Computed values

compound & space group & functional & result \\
\hline
MgB2Se4 & I4/m & GGA-PBEsol & static dielectric constant ε$_0$ 12.2 \\
YSc$_2$In$_2$N$_5$ & Imm2, orthorhombic & r²SCAN & atomic volume 12.6 A^3/atom \\